When the reaction O-H* + Ru(tmm)(CO)3 → O-Ru(CO)3(tmm·H)* (Ru(tmm)(CO)3 = tricarbonyl(trimethylenemethane)ruthenium) at a full inhibitor layer of (dimethylamino)trimethylsilane (bound by SiMe3(NMe2) → SiC3H9* + C2H6N*; 0.7 per nm²) on dried a-SiO2 with strained, exposed Si sites and 1.4 free OH/nm² (1.45 nm² cell) is calculated with HSE06-D3(BJ)//r²SCAN+rVV10 (remark: not checked against measurements; one patch of a glass that a learned potential made; the slab has a lower form), the TS energy relative to separated reactants is 0.47 eV, the activation barrier relative to the adsorbed state is 1.26 eV, the ETS(inhibited) − ETS(uninhibited), each at its best site is 0.28 eV and the reaction energy from the separated reactants to the adsorbed products is -0.73 eV.

We ran rev-vdW-DF2//r²SCAN+rVV10 on the reaction TaCl5 → TaCl4* + Cl* at a full inhibitor layer of aniline (bound by aniline → C6H6N* + ½ H2; 2.7 per nm²), less one molecule per cell, on bare W(110) slab (1.48 nm² cell) (remark: not checked against measurements) and found that its TS energy relative to separated reactants is -2.78 eV, its activation barrier relative to the adsorbed state is 0.57 eV and its reaction energy from the separated reactants to the adsorbed products is -2.80 eV.

We ran rev-vdW-DF2//r²SCAN+rVV10 on the reaction N-H* + Hf(NMe2)4 → N-Hf(NMe2)3* + HNMe2 (Hf(NMe2)4 = tetrakis(dimethylamido)hafnium) on aminated monoclinic HfO2(001), with 3.8 bridging NH2 and 3.8 bridging OH per nm² (1.06 nm² cell) (remark: r2SCAN+rVV10 missed its lab check on barriers; crowded by its periodic images; the slab has a lower form) and found that its activation barrier relative to the adsorbed state is 0.55 eV.

When the reaction HfCp(NMe2)3 → C11H22HfN3* + H* (by C-H scission; HfCp(NMe2)3 = (cyclopentadienyl)tris(dimethylamido)hafnium) at a full inhibitor layer of thiophene (bound by thiophene → C4H3S* + ½ H2; 4.7 per nm²), less one molecule per cell, on bare Cu(111) (1.48 nm² cell) is calculated with optB88-vdW//r²SCAN+rVV10 (remark: not checked against measurements), the TS energy relative to separated reactants is 0.03 eV, the activation barrier relative to the adsorbed state is 0.95 eV and the ETS(inhibited) − ETS(uninhibited), each at its best site is 0.57 eV.

We ran r²SCAN+rVV10 on TiN(111), with a full layer of NH in the places of the next N (1.47 nm² cell) and found that its electronic work function (eWF) is 2.49 eV.

We ran transition-state theory on optB88-vdW//r²SCAN+rVV10 on the reaction [C5H14NSi]* + HfCl4 → Cl* + [C5H14NSi]HfCl3* at a full inhibitor layer of (dimethylamino)trimethylsilane (bound by SiMe3(NMe2) → SiC5H14N* + ½ H2; 2.2 per nm²) on bare Ru(10-10) (0.92 nm² cell, gas at 10 Pa) (remark: not checked against measurements; from a constrained structure, not a true saddle; its electronic state is in doubt; r2SCAN+rVV10's magnetism here may be an artefact; with estimated vibrations) and found that its log10 of the first-order rate constant for reaction of the adsorbed species, in s⁻¹, at 250 °C is 8.7.

When bis(ethylcyclopentadienyl)ruthenium adsorbed on β-Si3N4(0001) functionalized with Si-H (6.0 nm⁻²) and NH (6.0 nm⁻²) (1.50 nm² cell) is calculated with transition-state theory on ωB97M-V//r²SCAN+rVV10 (remark: not checked against measurements), the activation energy of non-dissociative desorption at 250 °C (Arrhenius) is 0.78 eV, the log10[k_des,mol (s⁻¹)] at 150 °C is 8.0, the log10[k_des,mol (s⁻¹)] at 250 °C is 9.9, the log10[k_des,mol (s⁻¹)] at 350 °C is 11.0 and the log10[k_des,mol (s⁻¹)] at 450 °C is 11.9.

When the reaction [C4H9O3P]* + MoO2Cl2 → Cl* + [C4H9O3P]MoO2Cl* at a full inhibitor layer of butylphosphonic acid (bound by BuPO3H2 → PC4H10O3* + H*; 2.8 per nm²), less one molecule per cell, on OH-terminated wz-CoO(0001), 5.7 bridge-bonded OH per nm², a model for cobalt's native oxide (1.40 nm² cell) is calculated with optB88-vdW//r²SCAN+rVV10 (remark: not checked against measurements; other bonds change too; this method nearly closes the oxide's gap), the reaction energy from the separated reactants to the adsorbed products is -1.69 eV.